Calculated properties

formula	symmetry	case	method	remark	result
NiAl	Pm-3m	randomly placed Pt atoms on Ni sites, 25.0 per 100 lattice sites, or 50% of the Ni sites	PBEsol	-	typical distance from Ni to the nearest Ni 2.92 Å; typical distance from Ni to the nearest Pt 2.90 Å; typical distance from Ni to the nearest Al 2.49 Å; typical distance from Pt to the nearest Pt 2.95 Å; typical distance from Pt to the nearest Al 2.56 Å; typical distance from Al to the nearest Al 2.83 Å
ordered Ga0.25Al0.75P	P-43m	point defect Li(Ga), an ordered alloy	r2SCAN	-	distance from the Li atom to its nearest neighbour, P (charge +4) 2.48 Å; displacement of the Li atom from the lattice site (charge +4) 2.38 Å; distance from the Li atom to its nearest neighbour, P (charge -1) 2.38 Å; displacement of the Li atom from the lattice site (charge -1) 0.06 Å; distance from the Li atom to its nearest neighbour, P (charge -2) 2.39 Å; displacement of the Li atom from the lattice site (charge -2) 0.01 Å
additional F atom in a-Ti42C17N41	-	in one cell, at the highest saddle of the easiest endless path, with nearby atoms Ti 1.99, Ti 2.03, Ti 2.50 Å away, without zero-point energy	PBEsol on rescaled r²SCAN geometries	not checked against measurements; a site's energy may be too low, if the glass itself settled; a cell of the glass isn't fully settled; the settled glass's own saddles weren't calculated, which makes the barrier unsure; a most stable site has a host atom moved to another place, and a lower one may have been missed; for H in metallic glasses such barriers are mostly above the measured ones; a learned potential made the glass	activation energy of diffusion 3.28 eV
aqueous cleavage of the Si-H bond of Si(OH)-H on an edge of a ten-atom cage cut from silicon and capped with H, as on a (100) face (a cluster model of silicon) by F⁻ with NH4⁺	-	3 further explicit waters, etchant at 1 mol/L, its parts already together, associative path	ωB97M-V/C-PCM//B3LYP-D4	this method missed its lab check; the change with temperature is unreliable	log10 of the Eyring rate per bond in s⁻¹ (80 °C, 1 mol/L of preassociated etchant) 0.4
amorphous multicomponent oxide with In, Ga and Zn cations in a mole ratio of 2:1:3	-	O atom (bonded to 1 In and 2 Zn at 1.94 to 2.07 Å), defect-free, quenched sample 3	LAK on r²SCAN geometries	such values missed their lab check; a learned potential made the glass	quadrupole coupling C_Q of ¹⁷O 3.30 MHz
the reaction Co(CH2CHCH2)(CO)3(g) + 2 SiCl4(g) + 3 H2(g) → CoSi2(s) + 3/2 C2H2(g) + 3 CO(g) + 8 HCl(g)	-	-	RPBE//rev-vdW-DF2	this method missed its lab check, putting depositions too far uphill	electronic reaction energy 9.58 eV; reaction free energy with each gas at 1 bar (200 °C) 4.48 eV; reaction free energy with each gas at 1 bar (300 °C) 3.51 eV; reaction free energy with each gas at 1 bar (400 °C) 2.55 eV
cubic BAs	-	C hopping between interstitial positions, path: the lowest for long-range travel, charge 0	PBEsol	a change of spin could lower the barrier; not checked against measurements	lowest principal value of the saddle's elastic dipole less the ground state's orientation average (positive if it expands the crystal) -6.8 eV; middle principal value of the saddle's elastic dipole less the ground state's orientation average (positive if it expands the crystal) -4.6 eV; highest principal value of the saddle's elastic dipole less the ground state's orientation average (positive if it expands the crystal) 13.6 eV
Mn substituting for Si at the coincidence interface of Si-terminated CoSi2(111) with Si-terminated 3C-SiC(111)	-	one solute atom per 1.10 nm², matched at 9:13 surface cells, rotated by 13.9°, SiC strained by 1.5% and 1.5%	PBEsol	not checked against measurements; an idealized interface, with no sites tried inside the SiC	segregation energy from a substitutional site in bulk CoSi2 (negative if bound) (most stable site) -0.30 eV
amorphous SiO2 of ordinary density, built by bond switching	-	reaction Si-O + HCl → Si-Cl + H-O of one molecule with one Si-O bond, at the bond with the lowest transition state found	r²SCAN+rVV10	barely checked against measurements; the glass is a bond-switching model; probably about 0.2 eV too low, to judge by coupled cluster on molecules; the attacked bond doesn't fully break	activation barrier (from the molecule's lowest state beside the bond) 0.60 eV
I-covered Rh(111) at a coverage of 1.3 I atoms/nm², starting from the clean surface	-	removal of one surface atom as Rh(g), 0.75 nm² cell	RPBE//r²SCAN+rVV10	not checked against measurements; an upper bound; its electronic state is in doubt; r2SCAN+rVV10's magnetism here may be an artefact	removal energy (at the easiest site found, with any ligands taken from the surface) 6.02 eV
K/Nb co-doped perovskite CaTiO3 (1 K_Ca + 1 Nb_Ti per 8 f.u.)	-	one quasi-random cell, stress-free, space group P1	r²SCAN+rVV10	not checked against measurements	effective coordination number of K 9.7; largest displacement of K from its ideal site 0.05 Å; mean bond length of Ti 1.950 Å; shortest bond of Ti 1.848 Å; effective coordination number of Ti 5.8; largest displacement of Ti from its ideal site 0.11 Å
clean Ir(111)	-	band of the rock of CH2 bonded to two C (the lower in wavenumber of 2 such; 2 modes per cell) at the reacting site after the step Ru(EtCp)2 → C14H17Ru* + H* (Ru(EtCp)2 dissociates at a C-H bond of an ethyl's CH3), 1.0 nm² cell	r²SCAN+rVV10	such values missed their lab check in r2SCAN+rVV10; the product may have lower forms	harmonic wavenumber (intensity-weighted mean) 345 cm-1; harmonic wavenumber with D in place of H 291 cm-1
process that consumes TiF4(g), 4 SiCl4(g) and 8 H2(g) to deposit TiSi2(s) and evolve 2 SiF2(g) and 16 HCl(g)	-	-	rev-vdW-DF2	this method missed its lab check, putting depositions too far uphill	electronic reaction energy 14.06 eV; reaction free energy with each gas at 1 bar (200 °C) 9.91 eV; reaction free energy with each gas at 1 bar (300 °C) 9.06 eV; reaction free energy with each gas at 1 bar (400 °C) 8.22 eV
adsorbed SiH2I2 on tetragonal WSi2(112) (Si termination, 12.9 O/nm² preadsorbed)	-	1.24 nm² cell	optB88-vdW//rev-vdW-DF2	the same calculation in rev-vdW-DF2 missed its lab check on clean surfaces; the surface itself rearranges; it may split as it lands; may include a further rebuilding of the surface; it binds differently on the clean surface	change in adsorption energy from the clean surface (positive if weaker) -0.27 eV
W	Im-3m	Ge substituting for W at a ⟨100⟩ edge dislocation, Burgers vector ⟨100⟩, line along ⟨011⟩, glide plane (011), one defect per 8.9 Å of line	RPBE on PBEsol geometries	the same calculation in r2SCAN missed its lab check	binding energy to the dislocation (positive if they attract) 1.99 eV
first transition state in the aqueous cleavage of the Si-Ge bond of SiH2-Ge on an edge of a ten-atom cage cut from silicon and capped with H, as on a (100) face, with Si elsewhere (a cluster model of SiGe) by water	-	3 further explicit waters, in pure water, direct path with no adduct; at this point: Si-O forms, Si-Ge breaks and 2 H transfers	ωB97M-V/SMD//B3LYP-D4	-	Si-Ge Wiberg bond order (bond to the leaving group) 0.32; intrinsic atomic orbital charge on the central Si 0.75 e; intrinsic atomic orbital charge on the leaving Ge -0.40 e; Si-O Wiberg bond order (forming bond) 0.57
F-covered AlN(0001) (3 F per 4 topmost Al)	-	surface Al atom (bonded to 3 N, and to C of the adsorbate; 1.8 Å below the adsorbate-free surface's top heavy atom) beside reacted InMe3 (split into C2H6In (on Al and F) and CH3 (on Al)), coverage 1.00 per nm²	r²SCAN ΔSCF on r²SCAN+rVV10 geometries	its lab check passed, but had no case like this; the slab has an unscreened polarization field; other products may be lower	final-state (screening) part of the Al 2p3/2 shift (relative to the substrate's own line) 0.02 eV
amorphous multicomponent oxide with In, Ga and Zn cations in a mole ratio of 3:1:2	-	In atom (bonded to 6 O; 3.50 Å from the defect) at an O vacancy holding one H (charge +1; as H on metal; the missing O was bonded to 3 In and 1 Ga; nearest metals Ga at 1.9 Å, In at 2.2 Å, In at 2.3 Å, In at 2.7 Å and Zn at 3.0 Å)	r2SCAN	not checked against measurements; a learned potential made the glass; without the cell's charged background, about 0.2 eV higher per unit of positive charge; with the core hole its sign may differ	initial-state In 1s binding-energy shift (relative to its element's mean in the defect-free film) 0.12 eV; initial-state In 1s binding-energy shift (relative to the same atom without the defect) 0.05 eV
aqueous conversion of [Sn(C3H2O4)2(H2O)2] (octahedral, singlet, ligand bound by 4 carboxyl O) to [Sn(C3H2O4)(C3H3O4)(OH)(H2O)2] (octahedral, singlet, ligand bound by 3 carboxyl O, protonated at carboxyl O)	-	balanced by liquid water; ligand, in any protonation state: malonate	LC-ωPBE-D3(BJ)/SMD//B3LYP-D4 with no outer waters	not checked against measurements	standard Gibbs energy change at 25 °C 15.4 kJ/mol
zinc-blende ZnS(110) with 1 ML of H2S (one per surface Zn), one-third dissociated into SH and H	-	band of the S-H stretch of hydrogen-bonded SH2 bonded to Zn (the higher in wavenumber of 2 such; one mode per cell) at the reacting site after the step S-H* + SiMe3(NMe2) → S-SiMe3* + HNMe2, 1.2 nm² cell	r²SCAN+rVV10	the product may have lower forms	mean length of the stretching bonds 1.391 Å; Cartesian force constant between the bond's two atoms (along the bond) 16.5 eV/Å²; hydrogen-bond length from H to S 2.26 Å
amorphous Al2O3 capped with amorphous ZrO2	-	Zr atom (bonded to 6 O at 2.04 to 2.35 Å; 2.3 Å from the defect's centre; 4.2 Å into the amorphous ZrO2 from the interface) at an O vacancy (charge 0; 5.6 Å into the amorphous ZrO2 from the interface) in a stack	PBEsol ΔSCF on HSE06 geometries	atoms' shifts narrowly missed their lab check; one small model of the interface	core-level Zr 3d binding-energy shift (relative to the mean line inside the amorphous ZrO2 without the defect) -0.87 eV; initial-state part of the Zr 3d shift (relative to the mean line inside the amorphous ZrO2 without the defect) -0.01 eV; final-state (screening) part of the Zr 3d shift (relative to the mean line inside the amorphous ZrO2 without the defect) -0.86 eV
(-111) facet of HfF4	-	reaction Hf(OCH3)3* + F* → Hf vacancy + HfF(OCH3)3(g) at a top Hf atom (originally bonded to 6 F), 1.78 nm² cell	RPBE//r²SCAN+rVV10	not checked against measurements	desorption energy of the etch product 1.30 eV
*SiH4 → *SiH3 + *H on Mo(321) predosed with iodine to 6.3 atoms nm⁻²	-	1.11 nm² cell	rev-vdW-DF2	not checked against measurements; an adsorbed state may be short-lived; it may split as it lands	reaction energy (each species adsorbed separately) -1.19 eV
a Ga dangling bond (backed by three N) near the interface of SiO2 on the polar faces of Al0.25Ga0.75N	-	0.6 Å into the Al0.25Ga0.75N from interface 1, the metal face, (0001), of Al0.25Ga0.75N against SiO2, total charge 0, reaction: Ga• + H2O → Ga-OH + H	r²SCAN + harmonic transition-state theory	one path at one site in one model; the released atom ends up bonded, not free; more than one step, with one saddle converged; only H's modes are counted, with one too many at the saddle; no tunnelling; not checked against measurements	kinetic isotope effect on the forward rate, hydrogen over deuterium (at 125 °C) 3.1; kinetic isotope effect on the forward rate, hydrogen over deuterium (at 400 °C) 1.6